First-principles data

WMoS2Te2 (P-6m2), +1.6% biaxial strain in the (0001) plane by rVV10 => lowest optical-branch frequency at the BZ center (negative for an imaginary mode) 26.37 cm-1